When wurtzite-structure Al₀.₇₅Sc₀.₂₅N with 8.33% of its cation sites occupied by Ga ((0001) film at 0% biaxial strain, one quasi-random Al32Sc12Ga4N48 cell) is calculated with r2SCAN (remark: the same calculation in HSE06 missed its lab check), the computed band gap (counting any defect levels) is 3.98 eV.
When polar orthorhombic (Pca21) Hf0.5Zr0.5O2 with Nb on 6.25% of the cation sites and N on 3.12% of the anion sites (stress-free, one quasi-random Hf15Zr15Nb2O62N2 cell, lowest unconstrained path found for polarization reversal in 32 formula units) is calculated with HSE06 on r2SCAN+rVV10 geometries, the computed band gap (at the transition state) is 4.70 eV.
When rocksalt-structured Ga₀.₇₅Sc₀.₂₅N with substitutional Y at a cation fraction of 2.08% (stress-free, one quasi-random Ga35Sc12YN48 cell) is calculated with HSE06 on r2SCAN+rVV10 geometries (remark: this method missed its lab check), the computed band gap (counting any defect levels) is 2.63 eV.
We ran LDA on scandium- and chlorine-doped tetragonal ZrO₂ (space group P42/nmc) with Sc on 3.12% of the cation sites and Cl on 1.56% of the anion sites (stress-free, one quasi-random Zr31ScO63Cl cell) (remark: not checked against measurements) and found that its computed band gap (counting any defect levels) is 3.79 eV.
We ran HSE06 on r2SCAN+rVV10 geometries on polar orthorhombic (Pca21) HfO2 with La on 3.12% of the cation sites, Gd on 3.12% of the cation sites and compensating vacancies on 1.56% of the O sites (stress-free, one quasi-random Hf30LaGdO63 cell) (remark: not checked against measurements; 4f levels left out) and found that its computed band gap (counting any defect levels) is 5.02 eV.
When Mg-substituted polar orthorhombic ZrO₂ with Mg on 3.12% of cation sites and 1.56% of the O sites vacant to compensate it (clamped to the polar phase's (001) plane at -1% biaxial strain, in its own lowest orientation, one quasi-random Zr31MgO63 cell) is calculated with r2SCAN (remark: not checked against measurements), the computed band gap (counting any defect levels) is 4.08 eV.
When C-doped monoclinic ZrO₂ (P21/c) with 12.5% of cation sites substituted (stress-free, one quasi-random Zr28C4O64 cell) is calculated with HSE06 (remark: not checked against measurements), the computed band gap (counting any defect levels) is 4.41 eV.
When monoclinic strontium titanate (SrTiO₃) [Cc, #9] is calculated with HSE06 on r2SCAN+rVV10 geometries (remark: its symmetry isn't settled), the computed band gap is 3.49 eV. Experiment gives SrTiO3 (cubic perovskite, Pm-3m) a band gap of 3.2 eV.
We ran r2SCAN+rVV10 on monoclinic P21/c Hf₀.₅Zr₀.₅O₂ with 6.25% cation-site Co doping and 3.12% of O sites vacant for charge compensation (stress-free, one quasi-random Hf15Zr15Co2O62 cell) (remark: not checked against measurements) and found that its computed band gap (counting any defect levels) is 2.14 eV.
When anatase TiO2 with 1 Mg for Ti and 1 interstitial Mg in 16 formula units (lowest arrangement found, stress-free, space group Pmm2) is calculated with DD-PBE0 on r2SCAN+rVV10 geometries (remark: not checked against measurements), the computed band gap is 3.44 eV.
We ran PBEsol on wurtzite-structure GaN with 25% of its cation sites occupied by Gd (stress-free, one quasi-random Ga36Gd12N48 cell) (remark: the same calculation in HSE06 missed its lab check; 4f levels left out) and found that its computed band gap (counting any defect levels) is 1.69 eV.
When wurtzite-structure AlN with 41.7% of its cation sites occupied by Cr (stress-free, one quasi-random Al28Cr20N48 cell, uniform polarization reversal through the layered hexagonal structure) is calculated with HSE06 on r2SCAN+rVV10 geometries (remark: a structure wasn't relaxed in its final electronic state; an electronic state is unsure; a structure has almost no gap, so the k-mesh may be too coarse), the computed band gap (at the transition state) is 0.60 eV.